DFT results

| compound | space group | case | functional | remark | result |
|---|---|---|---|---|---|
| SeSiY2 | P4/mmm, #123 | - | PET-OMat-S (machine-learned potential) | - | shear modulus (VRH average) 38.91 GPa; Young's modulus E in the Hill approximation 98.65 GPa; elastic stiffness c11 110.3 GPa; elastic stiffness c12 80.25 GPa; elastic stiffness c13 18.02 GPa; elastic stiffness c33 183.9 GPa |
| Au9LiNi2 | P-3m1, #164 | lattice fixed to that of LiPd2Au9 | DFT (r2SCAN) | without LO-TO splitting | highest phonon wavenumber at q = 0 (without LO–TO splitting) 270 1/cm |